Computed values

Crystal  System  Functional  Remark  Result
atomic H coadsorbed with acetylacetonate on Ir(211) (acac preadsorbed at 2.2 per nm²)  1.82 nm² cell, acac: acetylacetonate  RPBE//rev-vdW-DF2  the same calculation in rev-vdW-DF2 missed its lab check on clean surfaces  formation energy relative to H<sub>2</sub>(g) -0.30 eV
CH<sub>3</sub>N(CH)CHC(CH<sub>2</sub>)O adsorbed on the NiSi (010) facet terminated by nickel and silicon (b axis shortest, c axis longest)  -  rev-vdW-DF2  this method missed its lab check  energy of formation from CH<sub>4</sub>(g), NH<sub>3</sub>(g), H<sub>2</sub>O(g) and H<sub>2</sub>(g) 4.25 eV
CH3CHI adsorbed on Ru(0001) precovered with 5.9 Cl per nm²  1.02 nm² cell  r2SCAN+rVV10//rev-vdW-DF2  the same calculation in rev-vdW-DF2 missed its lab check on clean surfaces  energy of formation from CH<sub>4</sub>(g), HI(g) and H<sub>2</sub>(g) 0.89 eV; E<sub>ads</sub> − E<sub>ads</sub>(clean surface), positive if weaker -1.04 eV
interstitial F near the a-Al<sub>2</sub>O<sub>3</sub>/a-InGaZnO<sub>4</sub> interface  0.2 Å into the amorphous Al2O3 from interface 1, bonded to 2 Al at charge +1, bonded to 3 Al at charge -1, Fermi level at the VBM of amorphous InGaZnO4, against F2 molecules  r2SCAN  one site in one model; includes a wider rearrangement of the stack; the defect moves or rebonds away from this site; not checked against measurements  E<sub>form</sub>(q = +1) -1.56 eV
cyclo[CCH<sub>2</sub>CHCHCHCH<sub>2</sub>CH<sub>2</sub>CH] adsorbed on Al/Cu-terminated θ-CuAl<sub>2</sub>(101)  -  optB88-vdW//rev-vdW-DF2  the same calculation in rev-vdW-DF2 missed its lab check  formation energy w.r.t. CH<sub>4</sub>(g) + H<sub>2</sub>(g) 7.86 eV
H(ads) on Rh(211) with an existing CH<sub>3</sub> coverage of 7.5 nm⁻²  1.07 nm² cell  RPBE//rev-vdW-DF2  the same calculation in rev-vdW-DF2 missed its lab check on clean surfaces  formation energy relative to H<sub>2</sub>(g) -0.16 eV; E<sub>ads</sub> − E<sub>ads</sub>(clean surface), positive if weaker 0.27 eV
near-interface V_O, monoclinic ZrO<sub>2</sub>(001) on amorphous SiO<sub>2</sub>  6.2 Å into the amorphous SiO2 from interface 2, at a site bonded to 2 Si, Fermi level at the VBM of monoclinic ZrO2, against O2 molecules  HSE06  one site in one model; not checked against measurements  E<sub>form</sub>(q = 0) 5.59 eV
interstitial O near the SiO<sub>2</sub>/GaN interfaces on both polar faces  0.8 Å into the amorphous SiO2 from interface 1, the Ga face, (0001), of GaN against SiO2, bonded to 2 Ga + 1 Si at charge +1, bonded to 1 Ga + 1 Si at charge -2, Fermi level at the VBM of GaN, against O2 molecules  HSE06  one site in one model; the defect moves or rebonds away from this site; not checked against measurements  E<sub>form</sub>(q = +1) -0.38 eV; E<sub>form</sub>(q = 0) 0.06 eV; E<sub>form</sub>(q = -1) 2.25 eV; E<sub>form</sub>(q = -2) 4.17 eV
single Cl-for-O substitution in a low-density model of amorphous InGaZnO<sub>4</sub> at 5.53 g/cm³  at an O site originally bonded to In at 2.14 Å, In at 2.18 Å, In at 2.25 Å, In at 2.26 Å, Fermi level at the conduction band minimum, against ½Cl2 and ½O2  HISS  a learned potential made the glass; not checked against measurements; one site in one model  E<sub>form</sub>, charge state +1 0.85 eV
CH<sub>3</sub>N(CH<sub>2</sub>)CHCH on Co/Si-terminated CoSi<sub>2</sub>(110)  -  rev-vdW-DF2  this method missed its lab check  energy of formation from CH<sub>4</sub>(g), NH<sub>3</sub>(g) and H<sub>2</sub>(g) 3.52 eV
an O vacancy near the interface of Al2O3 on In0.5Ga0.5As(110)  5.5 Å into the amorphous Al2O3 from interface 2, the lower (110) face of In0.5Ga0.5As against Al2O3, at a site bonded to 3 Al, Fermi level at the VBM of In0.5Ga0.5As, against O2 molecules  HISS  one site in one model; not checked against measurements  E<sub>form</sub>(q = 0) 6.90 eV
SiH3 adsorbed on Si-terminated tetragonal MoSi2(112) precovered with 6.5 Br per nm²  1.24 nm² cell  RPBE//rev-vdW-DF2  the same calculation in rev-vdW-DF2 missed its lab check on clean surfaces; the surface itself rearranges; the layer rearranges into a higher form than its reference, and a lower one may exist; the layer has a lower arrangement that the search missed  formation energy w.r.t. SiH<sub>4</sub>(g) + H<sub>2</sub>(g) 0.80 eV; E<sub>ads</sub> − E<sub>ads</sub>(clean surface), positive if weaker 1.31 eV
Zr(CH<sub>2</sub>) adsorbed on Al-terminated D023-ZrAl<sub>3</sub>(110)  -  optB88-vdW//rev-vdW-DF2  the same calculation in rev-vdW-DF2 missed its lab check  formation energy relative to Zr(s), CH<sub>4</sub>(g) and H<sub>2</sub>(g) 0.89 eV
interstitial molecular O<sub>2</sub> in amorphous In-Ga-Zn-O with In:Ga:Zn of 2:1:2  at a site beside a void where it rests at charge 0 as a triplet O2 molecule, with O bonded to no metal, and O bonded to no metal, Fermi level at the conduction band minimum, against O2 gas  DD-PBE0  a learned potential made the glass; not checked against measurements, and a related check on crystals missed; without dispersion; one site in one model; includes a lasting rearrangement of the glass  E<sub>form</sub>, charge state 0 1.29 eV
CH<sub>3</sub>C(N)NC on Al/Ru-terminated RuAl(110)  -  r2SCAN+rVV10//rev-vdW-DF2  the same calculation in rev-vdW-DF2 missed its lab check; the slab's lower magnetic state isn't used  energy of formation from CH<sub>4</sub>(g), NH<sub>3</sub>(g) and H<sub>2</sub>(g) 3.75 eV
Al-terminated NiAl(100) surface with adsorbed Al(N(CH<sub>3</sub>)<sub>2</sub>)F  -  optB88-vdW//rev-vdW-DF2  the same calculation in rev-vdW-DF2 missed its lab check  E<sub>f</sub> [Al(s)/CH<sub>4</sub>(g)/NH<sub>3</sub>(g)/HF(g)/H<sub>2</sub>(g) references] -2.15 eV